Calculated properties

orthorhombic SrLaAgS2Te (Cmcm, no. 63), neutral S interstitial (S_i), 36-atom supercell
functional: DFT-HSE06
calculated maximum gap around the Fermi energy: 1.887 eV
calculated HOMO-LUMO energy gap ΔEHL: 1.887 eV

CsCrP2S7 (C2)
functional: DFT-HSE06
calculated maximum gap around the Fermi energy: 2.921 eV
calculated HOMO-LUMO energy gap ΔEHL: 2.921 eV
highest spin moment of any atom: 2.943 Bohr magnetons

V5W4Ru (P4/mmm), (101) surface, 8.9 Å film
functional: AM05
density of states within about 0.2 eV of the Fermi energy: 0.998 states/eV per atom

orthorhombic SnSi5C4Ge2 (Pmm2, no. 25), substitutional N on the C site (N_C) (site 1 of 4), substituted fraction x = 1/16
functional: DFT-PBEsol
ΔE_sub: -0.20 eV

Mg8Ag2In (Imm2)
functional: optB88-vdW
density of states within about 0.4 eV of the Fermi energy: 0.333 states/eV per atom

trigonal HfMo3Se2Te6 (P3m1, no. 156)
functional: DFT-r2SCAN
density of states within about 0.4 eV of the Fermi energy: 0.215 states/eV per atom

Nb2Mo2S3Se5 (Cm), sheet, 2 layers
functional: r2SCAN+rVV10
remark: doubtful
electron affinity (EA): 5.80 eV

rhombohedral CrTaC2 (R-3m, no. 166), substitutional Mn on the Cr site (Mn_Cr), 25% Mn-doped
functional: DFT-r2SCAN
density of states within about 0.4 eV of the Fermi energy: 0.321 states/eV per atom
spin polarization P close to the Fermi level: 14.87 %
total spin moment per cell: 9.205 Bohr magnetons
highest spin moment of any atom: 2.692 Bohr magnetons

W3Ni2N (P4132), O substituting for N, 1 in 4
functional: SCAN+rVV10
density of states within about 0.4 eV of the Fermi energy: 0.491 states/eV per atom

rocksalt NpTe, (110)-oriented surface, thickness t = 8.6 Å
functional: DFT-HSE06
vacuum work function: 3.14 eV

cubic TiPdNiAl (F-43m, no. 216), (110)-oriented surface, thickness t = 6.4 Å
functional: vdW-DF-cx
remark: doubtful
density of states within about 0.2 eV of the Fermi energy: 0.613 states/eV per atom

tetragonal HfTi4N5 (I4/mmm, no. 139), (110)-oriented surface, thickness t = 4.3 Å
functional: MACE-MPA-0 (machine-learned potential)
surface energy per unit area: 1.41 J/m2